Simulation summary

Compound  Symmetry  Case  Theory  Lattice constant a [Å]  Lattice constant c [Å]  Mean distance from the doped site to its 3 nearest neighbours [Å]  Change in volume per atom [%]
Ca2NI  P63/mmc  La substituting for Ca, 1 in 16  r2SCAN  3.813  14.57  2.472  0.832